r2SCAN+D4 run on Sr5SSe4 (space group I4/mmm), at 2 GPa finished: average ε∞ = 4.688, static refractive index n(0) averaged over directions = 2.165, ne − no = -0.002
SOGGA run on CsRbLi4Cl6 (space group C2/m) finished: average ε∞ = 2.740, static refractive index n(0) averaged over directions = 1.655
DFT-PBEsol run on MgCd2SeSTe (space group Cm) (remark: doubtful) finished: average ε∞ = 6.579, static refractive index n(0) averaged over directions = 2.565
DFT-PBEsol run on CdAlAsSe (space group R3m) (remark: doubtful) finished: average ε∞ = 8.813, static refractive index n(0) averaged over directions = 2.969